crystal; space group; case; theory; remark; result
Hg₂BeTe₃; P1, no. 1; silver on the mercury site (Ag_Hg) (site 2 of 4), 1/8 substitution; DFT-r2SCAN; -; "cell length a 4.354 Å; b-axis length 7.739 Å; lattice parameter c 11.71 Å; avg. dopant–NN distance (4 neighbors) 2.746 Å; ΔV_atom/V_atom -1.616 %"
TiMnFe2Ir2Al2; P-4m2; -; DFT-PBEsol; -; "cell length a 4.152 Å; lattice parameter c 5.862 Å"
Sr2Rh3PtGa4; P-4m2; -; DFT-r2SCAN; -; "cell length a 4.317 Å; lattice parameter c 10.23 Å"
ordered Ga₀.₇₅Al₀.₂₅P; I2₁2₁2₁, no. 24; nitrogen on the phosphorus site (N_P) (next to 1 Al and 3 Ga), 1/16 substitution; DFT-r2SCAN; -; "cell length a 5.404 Å; b-axis length 5.405 Å; lattice parameter c 21.50 Å; avg. dopant–NN distance (4 neighbors) 2.045 Å; ΔV_atom/V_atom -3.490 %"
SnCdNa₂S₄; I4̄, no. 82; -; DFT-r2SCAN; -; "cell length a 6.447 Å; lattice parameter c 10.29 Å"
Na₃Sr₃Sb₂Bi; -; slab cut parallel to the (101̄0) plane, around 14 Å in thickness, indices relative to the ordered structure's axes; DFT-PBEsol; -; "cell length a 4.853 Å; b-axis length 8.209 Å; ⟨dNN⟩ 3.173 Å; geometric thickness (center to center of the outermost atoms) 12.74 Å"
SnAg₈; I4/mmm, no. 139; -; DFT-r2SCAN; doubtful: the k-mesh, or the interpolation on it, may be too coarse; "cell length a 8.891 Å; lattice parameter c 4.088 Å"
α-Ta₂C; -; nickel on the tantalum site (Ni_Ta), 1/18 substitution; DFT-r2SCAN; -; "cell length a 3.098 Å; lattice parameter c 4.920 Å; avg. dopant–NN distance (3 neighbors) 2.159 Å; ΔV_atom/V_atom -1.229 %"
LaScGa6; P4/mmm; Zn substituting for Ga (next to 8 Ga, 2 La and 2 Sc), 1 in 24; DFT-r2SCAN; doubtful: the cells may differ in a second way, such as a distortion that only some of them made, so their differences needn't come from the stated change; "cell length a 4.255 Å; lattice parameter c 8.638 Å; ΔV_atom/V_atom 0.234 %"
BaCO₃; Imm2, no. 44; nitrogen on the oxygen site (N_O) (4-fold site), 1/18 substitution; DFT-r2SCAN; -; "cell length a 4.153 Å; b-axis length 7.113 Å; lattice parameter c 5.389 Å; ⟨dNN⟩ at the dopant site 1.312 Å; ΔV_atom/V_atom -1.371 %"
Cu₅Au₂Pd₄; C2/m, no. 12; -; DFT-r2SCAN; -; "cell length a 13.50 Å; b-axis length 3.872 Å; lattice parameter c 6.161 Å; theoretical density 12.33 g/cm³; ⟨dNN⟩ 2.639 Å; interaxial angle β in the conventional cell 108.0 deg"
SnSb2Te4; R-3m; Mn substituting for Sn, 1 in 4; r²SCAN+rVV10; -; "cell length a 4.318 Å; lattice parameter c 41.68 Å; avg. dopant–NN distance (6 neighbors) 2.948 Å; ΔV_atom/V_atom -1.636 %"